Simulation summary

Formula & Case & Method & Remark & Bond dissociation energy at 0 K [eV] \\
\hline
gas-phase dissociation SnMe2(OH) → SnMe(OH) + CH3 & - & ωB97M-V//ωB97X-D3(BJ) & not checked against measurements & 1.27 \\
gas-phase dissociation TaF5(PMe3) → TaF5 + PMe3 & - & B2GP-PLYP-D3(BJ)//ωB97X-D3(BJ) & not checked against measurements & 1.40 \\
dissociation of GeHF into GeH and F in the gas phase & - & B2GP-PLYP-D3(BJ)//ωB97X-D3(BJ) & not checked against measurements & 5.27 \\
gas-phase dissociation ZrEtCl3 → ZrEtCl2 + Cl & - & B2GP-PLYP-D3(BJ)//ωB97X-D3(BJ) & not checked against measurements & 5.15 \\
gas-phase dissociation TaCl4(OEt) → TaCl3(OEt) + Cl & - & ωB97M-V//ωB97X-D3(BJ) & not checked against measurements & 3.83 \\
gas-phase dissociation PhEt → CH2Ph + CH3 & parent molecule: ethylbenzene & B2GP-PLYP-D3(BJ)//ωB97X-D3(BJ) & not checked against measurements; spin-contaminated & 3.36 \\
reaction Sn(GeH3)Cl3(g) → SnCl3(g) + GeH3(g) & - & B2GP-PLYP-D3(BJ)//ωB97X-D3(BJ) & not checked against measurements & 2.74 \\
gas-phase dissociation Me2SO2 → CH3SO2 + CH3 & parent molecule: dimethyl sulfone & CCSD(T)//ωB97X-D3(BJ) & not checked against measurements & 3.03 \\
gas-phase dissociation (SiMeCl2)2 → CH3SiCl2SiCl2 + CH3 & parent molecule: 1,1,2,2-tetrachloro-1,2-dimethyldisilane & PBE0-D3(BJ)//ωB97X-D3(BJ) & not checked against measurements & 3.69 \\
gas-phase dissociation tBuNH2 → (CH3)2CNH2 + CH3 & parent molecule: tert-butylamine & CCSD(T)//ωB97X-D3(BJ) & not checked against measurements & 3.50 \\
dissociation of CHFI2 into CHFI and I in the gas phase & - & PBE0-D3(BJ)//ωB97X-D3(BJ) & not checked against measurements & 2.04 \\
dissociation of AlHBr into AlBr and H in the gas phase & - & B2GP-PLYP-D3(BJ)//ωB97X-D3(BJ) & not checked against measurements & 1.48 \\